Na₂InBO₄ [I-4, no. 82] / r2SCAN meta-GGA / calculated density: 4.15 g/cm^3 / cohesive energy (E_coh): 4.77 eV per atom